First-principles data

Formula; Space group; Theory; Remark; Result
Pd₅SbTe; P4/mmm; r2SCAN; -; "partial DOS of Pd 4d states at EF per eV and Pd atom 0.43; partial DOS of Sb 5s states at EF per eV and Sb atom 0.11; partial DOS of Sb 5p states at EF per eV and Sb atom 0.71; partial DOS of Te 5s states at EF per eV and Te atom 0.11; partial DOS of Te 5p states at EF per eV and Te atom 0.47"
BaBiSb; Cmcm; r2SCAN+rVV10; -; "unscreened Drude plasma frequency ħω_p 4.33 eV; smallest principal value of unscreened ħω_p 0.75 eV; lowest plasmon excitation energy 11.48 eV; solar absorptance αs (opaque) 46 %; VLT (10 nm film) 44 %; width of the hyperbolic frequency range 0.53 eV"
Ag₄SiTe₅; I4; r2SCAN+rVV10; -; N(EF) 0.35 per eV per atom
strontium indium tin bromide (SrIn₂SnBr₆); R3; r2SCAN+rVV10; -; "energy above the hull (EAH) 78 meV atom⁻¹; atomisation energy per atom 3.16 eV atom⁻¹; ρ 4.21 g/cm³; formation energy per atom including spin-orbit coupling -1.193 eV atom⁻¹"
KNb(PO₄)₂; C2/c; r2SCAN; -; "first-neighbor distance r(P–O) 1.47 Å; first-neighbor distance r(Nb–O) 1.97 Å; first-neighbor distance r(K–O) 2.52 Å"
YCo2B2; I4/mmm; r2SCAN; -; "number of 4d electrons per yttrium atom in filled states 2.0; occupied Y 4d band center relative to the Fermi level -3.23 eV; number of 3d electrons per cobalt atom in filled states 7.8; occupied Co 3d band center relative to the Fermi level -2.41 eV; number of 2p electrons per boron atom in filled states 2.6; occupied B 2p band center relative to the Fermi level -3.54 eV"
ruthenium gallium germanide (Ru₂GaGe); Fm3̄m; r2SCAN; -; "volume-normalized absorption cross section of a small nanosphere in water (400–700 nm) 13 μm²/μm³; volume-normalized absorption cross section of a small nanosphere in water (700–1350 nm) 12 μm²/μm³"
Tm(OH)2Br; P21/m; r2SCAN+rVV10; -; "me* at 7° from [101] 0.78 m_0; effective mass of electrons along the crystallographic b axis 0.97 m_0; me* at 14° from [101̄] 2.4 m_0"
Nb-V-Pd compound NbVPd₂; P4/mmm; r2SCAN; -; "avg. Bader charge (Nb) 0.89 e; avg. Bader charge (V) 0.99 e; avg. Bader charge (Pd) -0.94 e"
ZrNbB4; Immm; r2SCAN; metallic, and in good metals electrons carry most of the heat; "electronic thermal conductivity κe at 300 K estimated using the Wiedemann-Franz law 92 W/(m·K); Pugh ratio (K/G) 1.19; longitudinal sound velocity 9.36 km/s; shear wave velocity 5.89 km/s; average acoustic velocity 6.48 km/s; Debye temp. 904 K; minimum lattice thermal conductivity 2.6 W/(m·K)"
magnesium nickel silicide (MgNiSi₂); Cmcm; r2SCAN; -; "number of 3d electrons per nickel atom in filled states 8.9; occupied Ni 3d band center relative to the Fermi level -3.47 eV; number of 3p electrons per silicon atom in filled states 3.2; occupied Si 3p band center relative to the Fermi level -4.88 eV"
strontium palladium indium germanide (Sr₂Pd₃InGe₄); P4̄m2; r2SCAN; -; "interband contribution to ε2 at 3 eV 8.7; interband contribution to ε2 at 5 eV 7.2"
YCoP; P63/mmc; r2SCAN; -; "⟨V_Bader⟩(Y) 14.5 Å3; ⟨V_Bader⟩(Co) 15.6 Å3; ⟨V_Bader⟩(P) 20.4 Å3"
Sc4Ni2RhIn; R-3m; r2SCAN; -; net spin moment 0.00 μB/atom
CrP4O12; P21; r2SCAN+U; -; "number of 3d electrons per chromium atom in filled states 3.9; occupied Cr 3d band center relative to the valence band maximum -3.06 eV; number of 3p electrons per phosphorus atom in filled states 1.1; occupied P 3p band center relative to the valence band maximum -6.07 eV; number of 2p electrons per oxygen atom in filled states 4.9; occupied O 2p band center relative to the valence band maximum -3.34 eV"
CsNaB₂Br₈; P3̄; r2SCAN+rVV10; -; "hole effective mass in the ab plane 8.2 m_0; m*h,∥c 3.8 m_0"